At the r²SCAN level, Os$_{2}$SbAsTe$_{2}$ (P$\bar{1}$) shows an incompressibility of 133 GPa.
According to r²SCAN, Rh2AlPb (P63/mmc) has an incompressibility of 141 GPa.
At the r²SCAN level, cobalt dioxide (Pa$\bar{3}$) shows an incompressibility of 298 GPa.
At the r²SCAN level, TiRePdAl (F$\bar{4}$3m) shows an incompressibility of 208 GPa.
According to r2SCAN+rVV10, KZn4As3 (P4/mmm, tetragonal) has an incompressibility of 41 GPa.
At the GGA-PBE level, LiYSe2 (R-3m) shows an incompressibility of 41 GPa.
At the r²SCAN level, NbPtAl (Pnma) shows an incompressibility of 197 GPa.
At the r²SCAN level, WMo$_{5}$BC$_{3}$ (Amm2) shows an incompressibility of 323 GPa.
According to r²SCAN, Y3RhIr2Sn3 (P-62m) (no spin) has an incompressibility of 124 GPa.
At the r²SCAN level, L21 Ru$_{2}$VSi shows an incompressibility of 272 GPa.
According to r2SCAN+rVV10, Na$_{5}$AgBi$_{2}$ (I$\bar{4}$2d) has an incompressibility of 24 GPa.
According to r²SCAN, HfFe$_{2}$P$_{2}$ (I4/mmm) has an incompressibility of 232 GPa.
According to r²SCAN, EuGa$_{2}$ (P6$_{3}$/mmc) has an incompressibility of 53 GPa.
According to r²SCAN, Gd$_{2}$Pt$_{15}$Cd$_{3}$ (R$\bar{3}$m) has an incompressibility of 196 GPa.
At the r²SCAN level, ZrTiSe$_{2}$ (P$\bar{6}$m2) shows an incompressibility of 123 GPa.
At the r2SCAN+rVV10 level, Cs2LiScCl6 (P-3m1) shows an incompressibility of 19 GPa.
At the r²SCAN level, UTc$_{2}$Si$_{2}$ (I4/mmm) shows an incompressibility of 160 GPa.
According to r2SCAN+rVV10, BaNiSi$_{2}$O$_{6}$ (I4/mmm) has an incompressibility of 93 GPa.
At the r2SCAN+U level, UO2 (Cmce) shows an incompressibility of 198 GPa. In experiments on UO2 (fluorite, Fm-3m), the bulk modulus is 205.98 GPa (296 K, isothermal, from single-crystal constants, ultrasonic pulse).
At the GGA-PBE level, Pr3Ni4Ge4 (Immm) shows an incompressibility of 100 GPa.
According to r²SCAN, Eu$_{2}$TiN$_{3}$H (Immm) has an incompressibility of 139 GPa.
At the r²SCAN level, Li$_{6}$Cd$_{3}$As$_{4}$ (Pmm2) shows an incompressibility of 48 GPa.
According to r2SCAN+rVV10, CsGaGeO$_{4}$ (P6$_{3}$) has an incompressibility of 67 GPa.
At the r²SCAN level, Ba$_{2}$ZnBr$_{4}$F$_{2}$ (Pm) shows an incompressibility of 28 GPa.
At the r²SCAN level, NbNiPt (Ama2) (spin-restricted) shows an incompressibility of 232 GPa.
At the r²SCAN level, LaIr3B2 (P6/mmm) shows an incompressibility of 247 GPa.
At the r2SCAN+rVV10 level, Rb$_{2}$TlAuS$_{2}$ (C2/c) shows an incompressibility of 21 GPa.
According to r²SCAN, MgNi$_{2}$ (P6$_{3}$/mmc) has an incompressibility of 133 GPa.
According to r2SCAN+rVV10, Ti5Te4 (I4/m) has an incompressibility of 51 GPa.
At the r²SCAN level, Ba$_{5}$(O$_{2}$)$_{4}$(OH)$_{2}$ (P1) shows an incompressibility of 59 GPa.
According to r2SCAN+rVV10, Cs$_{2}$SiN$_{2}$ (C2/m) has an incompressibility of 28 GPa.
According to r2SCAN+rVV10, Cs$_{6}$GaBi$_{3}$ (P2$_{1}$/m) has an incompressibility of 13 GPa.